HSE06 predicts that gadolinium and titanium co-doped monoclinic Hf0.5Zr0.5O2 (P21/c) on 12.5% and 6.25% of cation sites respectively, with 3.12% of O sites vacant for charge compensation (stress-free, one quasi-random Hf13Zr13Gd4Ti2O62 cell) (remark: not checked against measurements; 4f levels left out) has a calculated band gap (counting any defect levels) of 4.66 eV. ωB97X-D3(BJ) predicts that gaseous MoCp2F2⁻ (quartet, rearranged, anion of: bis(cyclopentadienyl)difluoromolybdenum) has a Hirshfeld charge on the Mo atom of 0.59 e, a Hirshfeld charge on each F atom of -0.38 e, a Hirshfeld spin population on the Mo atom of 2.34 and a Hirshfeld spin population on each F atom of 0.12. HSE06 on r2SCAN geometries predicts that an In atom (with a share of the trapped electrons; neighbours O at 2.11, 2.12 and 2.18 Å; nearest metal In at 2.67 Å; 2.66 Å from the defect) at interstitial H (charge -1; as a hydroxyl; nearest metals Ga at 2.6 Å, In at 2.7 Å, In at 2.7 Å, In at 2.9 Å and Zn at 3.0 Å) in amorphous InGaZnO4 of low density (5.24 g/cm³) (remark: such values missed their lab check, which had only other elements; a learned potential made the glass; metals trap two of the electrons, and in HSE06 such forms are almost never as stable as charge +1; includes a lasting rearrangement of the glass) has a quadrupole coupling C_Q of ¹¹⁵In of -397 MHz and a field-gradient asymmetry η of 0.62. transition-state theory on CCSD(T)//PBE0-D3(BJ) gives the gas-phase reaction SiH3(NsBu2) + NH3 → SiH3(NH2) + HNsBu2 (remark: not checked against measurements; the barrier from the reactants' complex may be much higher) a log10 of the rate per molecule in s⁻¹ under 100 Pa of the co-reactant (200 °C) of -12.3, a log10 of the rate per molecule in s⁻¹ under 100 Pa of the co-reactant (300 °C) of -9.9 and a log10 of the rate per molecule in s⁻¹ under 100 Pa of the co-reactant (400 °C) of -8.2. optB88-vdW//rev-vdW-DF2 gives the reaction WF6(g) + 10 SiH3Cl(g) → WSi2(s) + 5 SiCl2(g) + 3 SiF2(g) + 15 H2(g) (remark: this method missed its lab check, putting depositions too far uphill) an electronic reaction energy of 5.33 eV, a reaction free energy with each gas at 1 bar (200 °C) of -2.72 eV, a reaction free energy with each gas at 1 bar (300 °C) of -4.21 eV and a reaction free energy with each gas at 1 bar (400 °C) of -5.72 eV. ωB97M-V//ωB97X-D3(BJ) gives gaseous CoI(CO)2⁻ (anion of: dicarbonyliodocobalt) (remark: spin-contaminated) a ground-state spin multiplicity of 2. PBEsol gives monoclinic (P21/c) Hf0.5Zr0.5O2 with Al on 12.5% of the cation sites, Si on 6.25% of the cation sites and compensating vacancies on 3.12% of the O sites (stress-free, one quasi-random Hf13Zr13Al4Si2O62 cell) (remark: not checked against measurements; the polar phase is strongly distorted) an energy relative to the polar Pca21 phase of -84.9 meV per formula unit. RPBE//rev-vdW-DF2 predicts that the reaction HN(CH3)2* → CH3NHCH2* + H* on Mo(110) (remark: not checked against measurements) has a reaction energy (each species adsorbed separately) of -0.39 eV. binary-encounter-Bethe (BEB) theory on Hartree-Fock orbitals with an ωB97M-V threshold gives gaseous SnMe2(SiH3) (name: dimethyl(silyl)tin) (remark: not checked against measurements) a total electron-impact ionization cross section at 8 eV of 0.189 Å², a total electron-impact ionization cross section at 10 eV of 0.679 Å², a total electron-impact ionization cross section at 12 eV of 1.59 Å², a total electron-impact ionization cross section at 15 eV of 3.29 Å², a total electron-impact ionization cross section at 20 eV of 6.99 Å² and a total electron-impact ionization cross section at 30 eV of 11.7 Å². rev-vdW-DF2 gives the band of the Si-O stretch of OH bonded to Si (mixed with the bend of OH bonded to Si; motion of the slab's own bonds; 3 modes per cell) at the reacting site before the step Hf-O-H* + HfCl4 → Hf-O-HfCl3* + HCl (earlier: HfCl4 binds at O-H and loses Cl as HCl, then H2O replaces the grafted group's Cl with OH, releasing HCl (three times)) on low-cristobalite SiO2(101) (single-silanol coverage: 4.9 nm⁻²) (1.6 nm² cell) a mean length of the stretching bonds of 1.633 Å. r2SCAN+rVV10 predicts that the reaction [C6H6N]* + Ru(dmbd)(CO)3 → [C6H6N]Ru(dmbd)(CO)2* + CO (Ru(dmbd)(CO)3 = tricarbonyl(2,3-dimethylbutadiene)ruthenium) at a full inhibitor layer of aniline (bound by aniline → C6H6N* + ½ H2; 4.5 per nm²), less one molecule per cell, on pristine TiN(100) (1.78 nm² cell) (remark: an unconfirmed saddle) has a reacting Ru-N distance at the transition state of 2.32 Å and a reacting Ru-C distance at the transition state of 2.66 Å. r2SCAN+rVV10 gives gallium and niobium co-doped tetragonal-phase ZrO2 (P42/nmc), at 12.5% and 12.5% of cation sites, respectively (stress-free, one quasi-random Zr24Ga4Nb4O64 cell) (remark: not checked against measurements; the tetragonal cell is distorted, and is tetragonal only on average) a shortest edge of the pseudocubic cell of 5.033 Å, a middle edge of the pseudocubic cell of 5.039 Å and a longest edge of the pseudocubic cell of 5.260 Å. HSE06 predicts that Pca2₁ HfO2 with Al on 3.12% and V on 3.12% of the cation sites (stress-free, one quasi-random Hf30AlVO64 cell) has a mean static permittivity (at fixed strain) of 24.2, a static permittivity along the long axis a (at fixed strain) of 20.5, a static permittivity along b (at fixed strain) of 26.5 and a static permittivity along the polar axis c (at fixed strain) of 25.7. ωB97M-V//ωB97X-D3(BJ) predicts that gaseous BMe2Br (name: bromodimethylborane) has a vertical ionization energy of 10.19 eV and an adiabatic ionization energy of 10.03 eV. PBE0-D3(BJ) on r2SCAN+rVV10 geometries predicts that the reaction Si-N + HF → Si-F + H-N of one molecule with one Si-N bond in amorphous-phase Si2N2O (at one 1.75 Å bond picked as typical, with the attacked Si bonded to 4 N, and the leaving N to 3 Si at angles of 109° and 121° to the bond) (remark: not checked against measurements; a learned potential made the glass) has an energy of the molecule beside the bond before it reacts (relative to the free gas and the empty glass) of -0.30 eV. r2SCAN-D4//ωB97X-D3(BJ) gives H⁻ formation from gaseous HCS by electron-induced ion-pair dissociation, leaving CS⁺ (remark: not checked against measurements) a thermochemical threshold energy at 0 K of 12.90 eV. r2SCAN predicts that an O atom (neighbours Ga at 1.89 Å (which has 4 O), Zn at 1.97 Å (4 O), Ga at 2.01 Å (5 O), In at 2.23 Å (5 O); 3.13 Å from the defect) at an O vacancy (charge +2; the missing O was bonded to 2 In and 1 Zn; nearest metals In at 2.2 Å, In at 2.5 Å, Zn at 2.7 Å, Ga at 3.4 Å and Ga at 3.5 Å) in amorphous oxide with a metal composition of In:Ga:Zn = 1:3:2 (remark: such values missed their lab check; a learned potential made the glass; includes a lasting rearrangement of the glass) has a quadrupole coupling C_Q of ¹⁷O of -1.90 MHz and a field-gradient asymmetry η of 0.61. B2GP-PLYP-D3(BJ)//ωB97X-D3(BJ) gives the gas-phase dissociation iPrNH2 → CH3CH(CH2)NH2 + H (parent molecule: isopropylamine) (remark: not checked against measurements) a bond dissociation energy at 0 K of 4.24 eV. harmonic transition-state theory on RPBE//rev-vdW-DF2 gives the elementary step WCl5* + Zn* → WCl4* + ZnCl* on W(110) (remark: only an estimate, as no saddle converged) a log10 of the forward rate constant in s⁻¹ (200 °C, per site at unit coverages) of 11.6, a log10 of the forward rate constant in s⁻¹ (300 °C, per site at unit coverages) of 11.7, a log10 of the forward rate constant in s⁻¹ (400 °C, per site at unit coverages) of 11.8 and a log10 of the backward rate constant in s⁻¹ (300 °C, per site at unit coverages) of 8.7. r2SCAN predicts that Si3Ge (P-4m2) with As on 6.25% of the Ge sites (7.5×10²⁰ cm⁻³) (ordered alloy, periodic array of neutral dopants, at the undoped r2SCAN lattice, no spin-orbit coupling) (remark: not checked against measurements) has a calculated band gap of the undoped host of 0.553 eV. r2SCAN gives missing oxygen atom in amorphous In-Zn oxide with an In-to-Zn atomic ratio of 1:3 (153-atom sample no. 1) (remark: a learned potential made the glass; not checked against measurements) a mean energy over all O sites, relative to the most stable form found (charge +2, each only locally relaxed) of 1.02 eV and a standard deviation of the energy over all O sites (charge +2, each only locally relaxed) of 0.52 eV. r2SCAN+rVV10 gives a surface Hf atom (bonded to 4 O and 2 F, and to F of the adsorbate; 0.9 Å below the adsorbate-free surface's top heavy atom) beside reacted HF (split into F (on Hf) and H (on O)) on fluorinated (001)-oriented m-HfO2 slab with 7.6 bridge-bonded F atoms per nm² (coverage 0.95 per nm²) (remark: one of several forms of this termination; the surface is metastable, as it has a lower form; other products may be lower) a shortest bond length Hf-O of 2.04 Å, a longest bond length Hf-O of 2.32 Å, a shortest bond length Hf-F of 2.09 Å, a longest bond length Hf-F of 2.11 Å and a bond length Hf-F (to the adsorbate) of 1.92 Å. rev-vdW-DF2 predicts that the Mo2N(001) slab (β phase, Mo/N termination) with MoO(H2O)(NH) adsorbed has a shortest bond from adsorbate Mo to surface Mo of 2.65 Å, a shortest bond from adsorbate N to surface Mo of 2.06 Å, a shortest bond from adsorbate O to surface Mo of 2.00 Å, a Mo-N bond length within the adsorbate of 1.91 Å, a N-H bond length within the adsorbate of 1.02 Å and a longest Mo-O bond length within the adsorbate of 2.29 Å. ωB97X-D3(BJ) gives gaseous TaO(OH)2⁺ (singlet, cation of: dihydroxooxotantalum) a Hirshfeld charge on the Ta atom of 1.32 e, a Hirshfeld charge on the lone O on the central Ta of -0.29 e and a Hirshfeld charge on each hydroxo ligand of -0.02 e.